{"compound": "Te1 Zn1", "space_group": "F4̄3m", "system": "Co-for-Zn substitution, in its lowest form at each charge", "method": "DD-r2SCAN", "remark": "not checked against measurements", "one third of the trace of the isotropic elastic dipole tensor, Tr(P)/3, in the 0 charge state (positive if the defect expands the lattice) [eV]": -0.5}
{"compound": "zinc-blende GaAs", "system": "vanadium interstitial defect, in the lowest form on its migration path", "method": "GGA-PBEsol", "remark": "the same calculation in r2SCAN missed its lab check", "isotropic elastic dipole in charge state +2 with the Fermi level at the VBM (positive for lattice expansion) [eV]": 4.9}
{"compound": "zinc-blende GaP", "system": "Sn-for-P substitution, in its lowest form at each charge", "method": "r²SCAN", "remark": "not checked against measurements", "isotropic elastic dipole in charge state -1 with the Fermi level at the VBM (positive for lattice expansion) [eV]": 8.4}
{"compound": "3C-SiC", "space_group": "F4̄3m", "system": "Au-for-Si substitution, in its lowest form at each charge", "method": "r²SCAN", "remark": "the spin is unsure; not checked against measurements", "one third of the trace of the isotropic elastic dipole tensor, Tr(P)/3, in the 0 charge state (positive if the defect expands the lattice) [eV]": 12.4}
{"compound": "Nb", "space_group": "Im-3m", "system": "Li on Nb's site", "method": "r²SCAN", "remark": "the same calculation in PBEsol missed its lab check", "principal value of the isotropic elastic dipole tensor, P (positive = expansive) [eV]": -3.0}
{"compound": "zinc-blende InP", "system": "Se-for-P substitution, in its lowest form at each charge", "method": "HSE", "isotropic elastic dipole in charge state +1 with the Fermi level at the VBM (positive for lattice expansion) [eV]": 3.8}
{"compound": "bcc Fe", "space_group": "Im-3m", "system": "Sc on Fe's site", "method": "RPBE", "remark": "this method missed its lab check", "principal value of the isotropic elastic dipole tensor, P (positive = expansive) [eV]": 8.8}
{"compound": "zinc-blende ZnSe", "system": "N-for-Se substitution, in its lowest form at each charge", "method": "r²SCAN", "remark": "not checked against measurements", "isotropic elastic dipole in charge state -1 with the Fermi level at the VBM (positive for lattice expansion) [eV]": -12.0}
{"compound": "Ca1 F2", "space_group": "Fm3̄m", "system": "Ag interstitial defect, in the lowest form on its migration path", "method": "HSE", "remark": "the supercell may bias an open shell's anisotropy; not checked against measurements", "one third of the trace of the isotropic elastic dipole tensor, Tr(P)/3, in the 0 charge state (positive if the defect expands the lattice) [eV]": 13.8}